## Be at an Ta site in a-Ta50N32O18, site average
PBEsol on r²SCAN geometries results
remark: not checked against measurements; a learned potential made the glass; some hops end in hardly any well; some hops don't start from their lowest state; sites were chosen for an easy hop of the host's atom
hopping barrier to a neighbouring vacant Ta site: 0.67 eV

## Bi at an Ta site in a-Ru37Ta37N26, site average
PBEsol on r²SCAN geometries results
remark: not checked against measurements; a learned potential made the glass; only 2 sites gave a value; sites were chosen for an easy hop of the host's atom
hopping barrier to a neighbouring vacant Ta site: 0.89 eV